DFT results

ZB GaAs, chromium-on-gallium substitution, charge -1, spin 2, about Cs symmetry, nucleus: Ga with 4 As at 2.41 to 2.46 Å, 4.07 Å from the atom with the most spin, mean of 2 alike | PBEsol on HSE06 geometries | net spin on the atom (in its Voronoi cell) 0.019 electrons
gas-phase dissociative ionization e⁻ + ScEt2(OH) → ScEt(OH)⁺ + C2H5 + 2 e⁻ | B2GP-PLYP-D3(BJ)//ωB97X-D3(BJ) (remark: not checked against measurements) | thermochemical threshold energy at 0 K 8.43 eV
bare Ir(111) surface, ordered monolayer of the amine C6H7N (R-NH2 → RNH2*, R = phenyl) | optB88-vdW on rev-vdW-DF2 geometries (remark: not checked against measurements; a thicker slab probably binds a little more strongly; a small difference, which magnifies errors; at one density or more, not every molecule is bonded to the surface) | reaction energy per added molecule (on going from 3.93 to 4.49 per nm², negative if favourable) -0.8 eV | reaction energy per added molecule (on going from 4.49 to 5.24 per nm², negative if favourable) -0.2 eV
baddeleyite-type HfO2, lithium interstitial defect adjacent to a barium-on-hafnium substitution, charge 0, spin 1/2, about C1 symmetry, nucleus: Hf with 7 O at 1.96 to 2.30 Å, 2.3 Å from the atom with the most spin | HSE06 hybrid DFT (remark: this charge is never the stable one) | net spin on the atom (in its Voronoi cell) -0.012 electrons | net p spin on the atom (in its PAW sphere) -0.001 electrons | net d spin on the atom (in its PAW sphere) -0.011 electrons
VCl4 + N2H4 → V(NH2NH)Cl3 + HCl (gas-phase protonolysis) | ωB97M-V//ωB97X-D3(BJ) | Eckart tunneling factor at the highest transition state (100 °C) 1 | Eckart tunneling factor at the highest transition state (200 °C) 1 | Eckart tunneling factor at the highest transition state (300 °C) 1 | Eckart tunneling factor at the highest transition state (400 °C) 1
ordered Mg0.75Cd0.25Te (space group P-43m), hydrogen interstitial defect, chemically ordered alloy | DD-RSH-CAM | distance from the H atom to its nearest neighbour, Te (charge +1) 1.68 Å | distance from the H atom to its nearest neighbour, Mg (charge -1) 2.04 Å
gaseous Mn(EtCp)(OH)⁺, quintet, cation of: (ethylcyclopentadienyl)(hydroxo)manganese | ωB97X-D3(BJ) | zero-point energy 4.157 eV
NHNH* → 2 NH* on Rh(100) | harmonic transition-state theory on optB88-vdW//rev-vdW-DF2 (remark: the same calculation in rev-vdW-DF2 missed its lab check on barriers) | log10 of the forward rate constant in s⁻¹ (200 °C) 5.8 | log10 of the forward rate constant in s⁻¹ (300 °C) 7.1 | log10 of the forward rate constant in s⁻¹ (400 °C) 8.1 | log10 of the backward rate constant in s⁻¹ (300 °C, per site at unit coverages) -2.9 | log10 of the reaction probability per collision from the gas (300 °C) 0.0
amorphous In-Ga oxide (In:Ga = 1:2), O atom (bonded to 1 In and 2 Ga at 1.87 to 2.18 Å), defect-free, quenched sample 5 | r²SCAN with semicore states (remark: such values missed their lab check; a learned potential made the glass) | quadrupole coupling C_Q of ¹⁷O 4.91 MHz
the reaction Co(cyclo[CCHCHCHCH])(CO)2* → Co(CO)2* + cyclo[CCHCHCHCH]* on Al/Co-terminated CoAl(110) | harmonic transition-state theory on RPBE//rev-vdW-DF2 (remark: a ligand is bound by another atom than usual; no saddle, and the path may rise further) | log10 of the backward rate constant in s⁻¹ (300 °C, per site at unit coverages) 7.5
ordered Hf0.5Zr0.5O2 (space group Pc), yttrium-on-zirconium substitution, polar orthorhombic phase, Hf and Zr in alternate (001) planes, charge 0, spin 1/2, about C1 symmetry, nucleus: O with 2 Hf at 2.05 to 2.28 Å and 1 Zr at 2.18 Å, 2.39 Å from the atom with the most spin | HSE06 hybrid DFT (remark: a lower, rearranged state exists) | isotropic ¹⁷O hyperfine coupling a -36.1 MHz | axial ¹⁷O hyperfine coupling b (A∥ = a + 2b) -43.6 MHz | quadrupole coupling eQVzz/h of ¹⁷O -4.34 MHz | field-gradient asymmetry η 0.44 | net spin on the atom (in its Voronoi cell) 0.265 electrons | net s spin on the atom (in its PAW sphere) 0.006 electrons
complexation reaction [V(H2O)6]³⁺ + C6H4O2²⁻ = [V(C6H4O2)(H2O)4]⁺ + 2 H2O in water, ligand, in any protonation state: catecholate | r²SCAN-D4/SMD//B3LYP-D4 with 12 explicit outer waters (remark: the same calculation in ωB97M-V/SMD missed its lab check; the method's mean absolute error on like measurements is 2.9 log units) | log10 of the binding constant at 25 °C 23.3
H2O* dissociation to OH* + H* on the RuAl(110) surface exposing both Al and Ru | rev-vdW-DF2 | O-H distance in the transition state (breaking bond) 1.28 Å | magnitude of the transition state's imaginary frequency (rigid slab) 1135 cm-1 | net Bader charge on the adsorbate in the transition state -0.47 e | zero-point correction to the forward barrier -0.19 eV
one H atom on free-standing monolayer h-BN with a four-atom hole (one N and its three neighbours) whose 6 rim atoms each carry one H, at the transition state for passing through | rev-vdW-DF2 on r²SCAN+rVV10 geometries (remark: changing places with one of the sheet's atoms may be far easier) | net spin moment 1 μB
cubic diamond (C), substitutional iridium dopant, charge 0, spin 1/2, about C3v symmetry, nucleus: C with 3 C at 1.50 Å and 1 Ir at 1.84 Å, 1.84 Å from the atom with the most spin | HSE06 hybrid DFT | isotropic ¹³C hyperfine coupling a 48.0 MHz | axial ¹³C hyperfine coupling b (A∥ = a + 2b) 34.0 MHz | net spin on the atom (in its Voronoi cell) 0.267 electrons | net s spin on the atom (in its PAW sphere) 0.012 electrons | net p spin on the atom (in its PAW sphere) 0.174 electrons
anosovite-type Ta3N5, boron-on-nitrogen substitution, 4c site, 4-fold coordinated by tantalum, average site–Ta distance 2.14 Å | r²SCAN with HSE06 band edges | transition level above valence band (+4/+2) 1.90 eV | transition level below conduction band (+4/+2) 0.37 eV